Crystal	Case	Theory	Remark	Result
amorphous 1:4:1 indium-gallium-zinc oxide	Ga atom (bonded to 4 O; 3.59 Å from the defect) at interstitial H (charge -1; as H on metal; nearest metals Ga at 1.5 Å, Ga at 2.6 Å, Ga at 2.6 Å, In at 2.9 Å and Zn at 3.2 Å)	LAK on r²SCAN geometries	such values missed their lab check; a learned potential made the glass; usually not the lowest form at this charge; includes a lasting rearrangement of the glass	quadrupole coupling C_Q of ⁷¹Ga 16.3 MHz
amorphous 1:2:1 indium-gallium-zinc oxide	Ga atom (bonded to 4 O; to 5 O without the defect; 2.49 Å from the defect) at an O vacancy (charge 0; the missing O was bonded to 2 In, 1 Ga and 1 Zn; nearest metals Zn at 1.7 Å, In at 2.1 Å, In at 2.1 Å, Ga at 2.5 Å and In at 3.3 Å)	r²SCAN	such values missed their lab check; a learned potential made the glass	quadrupole coupling C_Q of ⁷¹Ga 12.0 MHz; field-gradient asymmetry η 0.46